DFT results

O₂ molecule at an interstitial site in amorphous InGaZnO with an In:Ga:Zn ratio of 1:1:2, at a site beside a void where it rests at charge 0 as a triplet O2 molecule, with O bonded to no metal, and O bonded to no metal / r2SCAN (remark: a learned potential made the glass; not checked against measurements, and a related check on crystals missed; one site in one model) / correlation energy U including structural relaxation: 0.64 eV
monoclinic ZrO2 in P21/c, interstitial N, charge +2, spin 1/2, about C1 symmetry / DD-PBE0 on HSE06 geometries / total spin population on the N atoms: 0.66 electrons / total spin population on the O atoms: 0.32 electrons / total spin population on the Zr atoms: 0.02 electrons
*CCHCHCHC + *O → *CCHCCHC + *OH on Co(0001) / rev-vdW-DF2 / r(C···H) of the scissile bond in the transition structure: 1.46 Å / d(H–O) at the transition state for the incipient bond: 1.28 Å / TS imaginary mode frequency with a frozen slab (absolute value): 1530 cm^-1 / transition-state net Bader charge of the adsorbate: -2.01 e / zero-point energy correction to the forward activation energy: -0.19 eV
the gas-phase ligand exchange CuI + Si2H6 → CuH + SiH3SiH2I / collision-limit rate theory on CCSD(T)//ωB97X-D3(BJ) (remark: not checked against measurements; no saddle was found, and the real rate may be far lower) / upper limit to log₁₀ k at 100 °C (high-pressure limit, k in cm³ molecule⁻¹ s⁻¹): -20.8 / upper limit to log₁₀ k at 200 °C (high-pressure limit, k in cm³ molecule⁻¹ s⁻¹): -18.3 / upper limit to log₁₀ k at 300 °C (high-pressure limit, k in cm³ molecule⁻¹ s⁻¹): -16.7 / upper limit to log₁₀ k at 400 °C (high-pressure limit, k in cm³ molecule⁻¹ s⁻¹): -15.5
reaction Rh(acac)2* → Rh(acac)* + acac* on Si-terminated MnP-type RhSi(011) (axes b < a < c), acac: acetylacetonate / rev-vdW-DF2 / r(Rh···O) of the scissile bond in the transition structure: 3.06 Å / TS imaginary mode frequency with a frozen slab (absolute value): 72 cm^-1 / transition-state net Bader charge of the adsorbate: -2.01 e / zero-point energy correction to the forward activation energy: 0.00 eV
bare Al(111) slab, Cl atom (bonded to Hf, and to Al of the surface; one of 2 alike) of intact adsorbed HfCl4, coverage 0.91 per nm² / r²SCAN ΔSCF on r²SCAN+rVV10 geometries (remark: not checked against measurements) / Cl 2p3/2 binding energy plus the adsorbate-free surface's work function minus the 2p3/2 binding energy of Cl bonded to Hf in gaseous HfCl₄: -3.04 eV / initial-state contribution to the Cl 2p3/2 core-level shift relative to Cl bonded to Hf in gas-phase HfCl₄, with the work function of the adsorbate-free surface added: -0.55 eV / final-state contribution to the Cl 2p3/2 core-level shift relative to Cl bonded to Hf in gas-phase HfCl₄, with the work function of the adsorbate-free surface added: -2.49 eV
O-vacancy defect near the interface of an amorphous HfO₂ film on amorphous InGaZnO₄, 3.7 Å into the amorphous HfO2 from interface 1, at a site bonded to 4 Hf, Fermi level at the VBM of amorphous InGaZnO4, against O2 molecules / HISS (remark: one site in one model; a lower structure may be missing; not checked against measurements) / formation energy, charge state +2: -4.39 eV
gas-phase dissociation Rh(hfac)(C2H4)2 → Rh(hfac)(C2H4) + C2H4, hfac: hexafluoroacetylacetonato / B2GP-PLYP-D3(BJ)//ωB97X-D3(BJ) (remark: not checked against measurements) / BDE at 0 K: 2.01 eV